Computed values

With r2SCAN meta-GGA, we obtain for monoclinic Mo₂V₂C₃ (C2/m, #12) a ρλ product of 11.4 10⁻¹⁶ Ω m², a best-axis resistivity scaling figure of merit ρ_0 × λ of 7.6 10⁻¹⁶ Ω m², a highest ρλ among the transport axes of 16.3 10⁻¹⁶ Ω m² and a spin polarization of the current (negative for minority spin) of 0.00 %.

Calculations on SrNi2Ge (P63/mmc) with r2SCAN meta-GGA yield a ρλ product of 11.3 10⁻¹⁶ Ω m², a best-axis resistivity scaling figure of merit ρ_0 × λ of 7.8 10⁻¹⁶ Ω m², a highest ρλ among the transport axes of 96.4 10⁻¹⁶ Ω m² and a spin polarization of the current (negative for minority spin) of 0.00 %.

With r2SCAN meta-GGA, we obtain for orthorhombic AlTa₃C (Cmcm, #63) a ρλ product of 18.7 10⁻¹⁶ Ω m², a best-axis resistivity scaling figure of merit ρ_0 × λ of 14.5 10⁻¹⁶ Ω m², a highest ρλ among the transport axes of 40.2 10⁻¹⁶ Ω m² and a spin polarization of the current (negative for minority spin) of 0.00 %.

With r2SCAN meta-GGA, we obtain for hexagonal Zr₃AlN₂ (P6₃/mmc, #194) a ρλ product of 24.1 10⁻¹⁶ Ω m², a best-axis resistivity scaling figure of merit ρ_0 × λ of 21.7 10⁻¹⁶ Ω m², a highest ρλ among the transport axes of 31.1 10⁻¹⁶ Ω m² and a spin polarization of the current (negative for minority spin) of 0.00 %.